| formula | symmetry | system | lab value | functional | remark | result |
|---|---|---|---|---|---|---|
| SnSSe | Pmn21, #31 | free-standing 2D crystal, thickness of 2 layers | - | PBE+D3(BJ) | - | ionization potential 6.11 eV |
| (1 0 0) ordered Zr0.5Ti0.5Si surface | Pmn21, #31 | t_film = 3.7 Å | - | DFT (PBEsol) | - | surface energy 2.13 J/m² |
| 1T-hafnium disulfide | - | Cl on the S site, 25% Cl doping | - | PBE+D3(BJ) | - | lattice constant a 3.553 Å; lattice constant c 5.860 Å; mean distance from the doped site to its 3 nearest neighbours 2.625 Å; change in volume per atom -1.345 % |
| 4H-Ag | P63/mmc | (0001) surface, 11.8 Å film | Ag (Fm-3m): mean surface energy 1.14 J/m² | PW91 | doubtful: it includes the strain energy of another functional's geometry | surface energy 0.66 J/m² |